First-principles data

| Crystal | Symmetry | System | Theory | Formation enthalpy [eV atom⁻¹] | lab value |
|---|---|---|---|---|---|
| (SF3)(BF4) | R3m | - | HSE06+D3 | -2.30 | (SF3)(BF4) (phase not stated): formation enthalpy = -2025 kJ/mol (298 K) |
| Cu₅Zn₃Al₃ | P3m1 | - | DFT-r2SCAN | -0.17 | - |
| NbPO₂N₂ | I4₁md | - | DFT-HSE06 | -1.51 | - |
| CsNaBi | I4/mmm | - | DFT-r2SCAN | -0.48 | - |
| SrPbDyTaO₆ | P2₁/c | - | DFT-r2SCAN | -3.04 | - |
| GaAl(BO₃)₂ | P2/c | - | DFT-r2SCAN | -2.65 | - |
| AgRh₂Ir₃Sb₄Te₈ | P3̄ | - | r2SCAN+rVV10 | -0.37 | - |
| FeCoNi₂ | P4₂/mmc | - | DFT-r2SCAN | -0.10 | - |
| CuBe | Pm3̄m | - | revTPSS | -0.12 | - |
| HoNb3O6 | Cm | no spin | DFT-r2SCAN | -2.99 | - |
| CsGaSO₃Cl₃F | P1 | - | r2SCAN+rVV10 | -1.76 | - |
| orthorhombic palladium disulfide | Pbca | - | rev-vdW-DF2 | -0.32 | formation enthalpy = -81.2 kJ/mol, or -0.281 eV/atom (298 K) |
| TiSnB2Se6 | R-3 | - | optB88-vdW | -0.37 | - |
| Cs₃CuSnTe₄ | P2₁2₁2₁ | - | DFT-r2SCAN | -0.82 | - |
| Cu₆HgTi₂Se₈ | P4̄m2 | - | DFT-HSE06 | -0.64 | - |
| Cu2WO4 | Fd-3m | - | DFT-PBEsol | -1.21 | - |
| LiGa₃SnP₄ | P3m1 | - | r2SCAN+rVV10 | -0.44 | - |
| DyCuZnSi₂ | I4̄m2 | - | DFT-r2SCAN | -0.51 | - |
| La₁₂TiV₁₃O₄₂ | P1 | - | DFT-r2SCAN | -3.26 | - |
| PbLa₄Ti₄O₁₅ | P3̄c1 | - | DFT-PBEsol | -3.21 | - |
| Ru₄BeSi₂ | Pnma | - | DFT-r2SCAN | -0.45 | - |
| Ca₃Mg₂Al₄Si₄P₂ | C2/m | - | DFT-r2SCAN | -0.61 | - |
| K₂Mg₃Te₄ | P1 | - | r2SCAN+rVV10 | -1.14 | - |
| BaSrBiInO₆ | P2₁ | - | DFT-r2SCAN | -2.14 | - |